Simulation summary

formula & symmetry & case & theory & remark & highest Γ-point phonon frequency [1/cm] \\
\hline
TaMn4Ru & F-43m & +2% biaxial strain in the (111) plane, other dimensions held & r2SCAN & without LO-TO splitting & 250 \\
BaMg2Cu2 & I4/mmm & - & HSE06 & without LO-TO splitting & 222 \\
Pb3SnS4 & P4/mmm & - & vdW-DF & without LO-TO splitting & 210 \\
Ta2Mo4C3N3 & P3m1 & - & MACE-MPA-0 (machine-learned potential) & without LO-TO splitting & 594 \\